trigonal CoAu<sub>2</sub>In<sub>2</sub> (space group P3m1), Ga<sub>Au</sub> (11-fold site), on 1 of 12 sublattice sites
functional: SOGGA
remark: doubtful
spin polarisation near the Fermi level: -49.38 %
net spin moment of the cell: 6.469 μB

epsilon-titanium monoxide, Fe<sub>Ti</sub> (6-fold site), on 1 of 18 sublattice sites
functional: LDA
spin polarisation near the Fermi level: -2.77 %
net spin moment of the cell: 4.599 μB
largest spin moment on one atom: 3.388 μB

hexagonal CrSnO<sub>2</sub> (space group P6<sub>3</sub>/mmc)
functional: PBEsol
spin polarisation near the Fermi level: 45.83 %
largest spin moment on one atom: 2.550 μB

tetragonal Mg<sub>2</sub>MnAu<sub>9</sub> (space group P4/mmm)
functional: HISS
spin polarisation near the Fermi level: -6.93 %
largest spin moment on one atom: 4.686 μB

Co2Ni (space group I41/amd), (001) surface, 15.5 Å film
functional: BEEF-vdW
remark: doubtful
spin polarisation near the Fermi level: -79.66 %

monoclinic Pt<sub>6</sub>Ni<sub>5</sub>Si (space group C2/m), Ag<sub>Ni</sub> (site 3 of 3), on 1 of 15 sublattice sites
functional: PBEsol
spin polarisation near the Fermi level: -32.72 %
largest spin moment on one atom: 0.698 μB

YPt2Ni3 (space group P6/mmm), Lu substituting for Y, 1 in 6
functional: PBEsol
remark: doubtful
spin polarisation near the Fermi level: -8.54 %
net spin moment of the cell: 2.821 μB
largest spin moment on one atom: 0.165 μB

TaRu2Fe (space group Fm-3m), neutral Fe-on-Ta antisite, 32-atom cell
functional: PBEsol
spin polarisation near the Fermi level: -17.66 %
net spin moment of the cell: 39.09 μB
largest spin moment on one atom: 3.191 μB

cubic NpCo<sub>2</sub> (space group Fd-3m)
functional: PBEsol
spin polarisation near the Fermi level: 48.59 %
largest spin moment on one atom: 2.351 μB
experimental value: ordered moment = 0.5 μB (cubic Laves phase (MgCu2 type), for Np, neutron diffraction or Mössbauer)

cubic TaCo<sub>2</sub>Al (space group Fm-3m)
functional: HSE03
remark: doubtful
spin polarisation near the Fermi level: 70.88 %

Fe2Pd6Cu (space group Fmmm), (100) surface, 5.8 Å film
functional: HSE06
remark: doubtful
spin polarisation near the Fermi level: -25.10 %

Hf2Ti3VN6 (space group Pm)
functional: r2SCAN
spin polarisation near the Fermi level: 8.96 %
largest spin moment on one atom: 1.792 μB